DFT results

Calculations on subsurface interstitial F under the stepped Ir(211) surface (the most weakly bound atom of an adsorbed layer of 9.6 F atoms/nm² (7 per cell), with the others left on the surface, most stable site 2.15 to 4.3 Å deep) with rev-vdW-DF2 yield a lowest of the three F normal-mode frequencies in a rigid host of 407 cm-1, a middle of the three vibrational frequencies of F (host atoms fixed) of 425 cm-1 and a F vib. freq. (fixed host, max. of 3 modes) of 454 cm-1.